First-principles data

Task: estimate the r2SCAN result for Si substituting for Ir at the Σ5 (310)[001] symmetric tilt grain boundary in IrAl with the CsCl structure (Ir-site substitution at the site of greatest compression, GB area per solute 0.85 nm²) (remark: not checked against measurements).
Answer: segregation energy from substitutional solution in the IrAl bulk (negative when the solute is bound) -0.59 eV